First-principles data

Hg12Sn in Im-3, No. 204 | r2SCAN+rVV10 | elongation of the Wulff shape: 1 | Wulff shape flatness: 1 | area-averaged γ of the equilibrium crystal shape (ECS): 0.47 J/m² | formation energy at a particle size of 5 nm: 0.117 eV per atom | sphericity Ψ of the equilibrium particle shape: 0.98 | proportion of the equilibrium crystal habit covered by {100} faces: 6.3 %
chalcopyrite CuAlSe2 | r2SCAN+rVV10 | elongation of the Wulff shape: 1.23 | Wulff shape flatness: 1 | area fraction of the dominant facet family in the Wulff shape: 39 % | area-averaged γ of the equilibrium crystal shape (ECS): 0.64 J/m² | formation energy at a particle size of 5 nm: -0.627 eV per atom | sphericity Ψ of the equilibrium particle shape: 0.924
Ta5N6 in P63/mcm, No. 193 | r2SCAN meta-GGA | elongation of the Wulff shape: 1 | Wulff shape flatness: 1.02 | area-averaged γ of the equilibrium crystal shape (ECS): 2.18 J/m² | formation energy at a particle size of 5 nm: -1.120 eV per atom | sphericity Ψ of the equilibrium particle shape: 0.95
YbRhSn in P-62m, No. 189 | r2SCAN+rVV10 | elongation of the Wulff shape: 1 | Wulff shape flatness: 1.05 | area fraction of the dominant facet family in the Wulff shape: 55 % | area-averaged γ of the equilibrium crystal shape (ECS): 1.376 J/m² | formation energy at a particle size of 5 nm: -0.621 eV per atom | sphericity Ψ of the equilibrium particle shape: 0.96
orthorhombic Y2TiO5 in Pnma | r2SCAN meta-GGA | elongation of the Wulff shape: 1.115 | Wulff shape flatness: 1.25 | area fraction of the dominant facet family in the Wulff shape: 52 % | area-averaged γ of the equilibrium crystal shape (ECS): 1.06 J/m² | formation energy at a particle size of 5 nm: -3.619 eV per atom | sphericity Ψ of the equilibrium particle shape: 0.86
Li2Ac2Sn3 in Cmcm, No. 63 | r2SCAN+rVV10 | elongation of the Wulff shape: 1.01 | Wulff shape flatness: 1.126 | area fraction of the dominant facet family in the Wulff shape: 30 % | area-averaged γ of the equilibrium crystal shape (ECS): 0.94 J/m² | formation energy at a particle size of 5 nm: -0.569 eV per atom | sphericity Ψ of the equilibrium particle shape: 0.96
MoAs in P-6m2, No. 187 | r2SCAN meta-GGA | elongation of the Wulff shape: 1.05 | Wulff shape flatness: 1 | area fraction of the dominant facet family in the Wulff shape: 63 % | area-averaged γ of the equilibrium crystal shape (ECS): 1.648 J/m² | formation energy at a particle size of 5 nm: -0.061 eV per atom | sphericity Ψ of the equilibrium particle shape: 0.95
umangite (Cu3Se2) | r2SCAN+rVV10 (remark: with most of the surface rearranged) | elongation of the Wulff shape: 1 | Wulff shape flatness: 1.095 | area fraction of the dominant facet family in the Wulff shape: 49 % | area-averaged γ of the equilibrium crystal shape (ECS): 0.63 J/m² | formation energy at a particle size of 5 nm: -0.098 eV per atom | sphericity Ψ of the equilibrium particle shape: 0.96
thortveitite-type Sc2Ge2O7 in C2/m, No. 12 | r2SCAN meta-GGA | elongation of the Wulff shape: 1.11 | Wulff shape flatness: 1.348 | area fraction of the dominant facet family in the Wulff shape: 42 % | area-averaged γ of the equilibrium crystal shape (ECS): 1.11 J/m² | formation energy at a particle size of 5 nm: -2.645 eV per atom | sphericity Ψ of the equilibrium particle shape: 0.90
YCuTe2 in P2/m, No. 10 | r2SCAN+rVV10 | elongation of the Wulff shape: 1 | Wulff shape flatness: 1.94 | area fraction of the dominant facet family in the Wulff shape: 42 % | area-averaged γ of the equilibrium crystal shape (ECS): 0.38 J/m² | formation energy at a particle size of 5 nm: -0.954 eV per atom | sphericity Ψ of the equilibrium particle shape: 0.79
Sc2Ti2O7 in C2/m, No. 12 | r2SCAN+U | elongation of the Wulff shape: 1.018 | Wulff shape flatness: 1.08 | area fraction of the dominant facet family in the Wulff shape: 30 % | area-averaged γ of the equilibrium crystal shape (ECS): 1.12 J/m² | formation energy at a particle size of 5 nm: -3.461 eV per atom | sphericity Ψ of the equilibrium particle shape: 0.93
Ba5Ru2O10 in P63/mmc, No. 194 | r2SCAN meta-GGA | elongation of the Wulff shape: 1.155 | Wulff shape flatness: 1 | area fraction of the dominant facet family in the Wulff shape: 74 % | area-averaged γ of the equilibrium crystal shape (ECS): 0.68 J/m² | formation energy at a particle size of 5 nm: -2.257 eV per atom | sphericity Ψ of the equilibrium particle shape: 0.91
orthorhombic perovskite SrNbO3 | r2SCAN meta-GGA | elongation of the Wulff shape: 1 | Wulff shape flatness: 1.04 | area fraction of the dominant facet family in the Wulff shape: 16 % | area-averaged γ of the equilibrium crystal shape (ECS): 1.415 J/m² | formation energy at a particle size of 5 nm: -2.951 eV per atom | sphericity Ψ of the equilibrium particle shape: 0.96
Hf5Ga2C3 in R-3m | r2SCAN meta-GGA | elongation of the Wulff shape: 1.13 | Wulff shape flatness: 1 | area fraction of the dominant facet family in the Wulff shape: 41.9 % | area-averaged γ of the equilibrium crystal shape (ECS): 2.13 J/m² | formation energy at a particle size of 5 nm: -0.637 eV per atom | sphericity Ψ of the equilibrium particle shape: 0.91
ordered Hf0.875Zr0.125O2 in I-4m2, No. 119 | r2SCAN meta-GGA | elongation of the Wulff shape: 1 | Wulff shape flatness: 1.145 | area fraction of the dominant facet family in the Wulff shape: 72 % | area-averaged γ of the equilibrium crystal shape (ECS): 1.42 J/m² | formation energy at a particle size of 5 nm: -3.619 eV per atom | sphericity Ψ of the equilibrium particle shape: 0.91
Cu4In in Imma, No. 74 | r2SCAN meta-GGA | elongation of the Wulff shape: 1.03 | Wulff shape flatness: 1.05 | area fraction of the dominant facet family in the Wulff shape: 28 % | area-averaged γ of the equilibrium crystal shape (ECS): 1.28 J/m² | formation energy at a particle size of 5 nm: 0.150 eV per atom | sphericity Ψ of the equilibrium particle shape: 0.96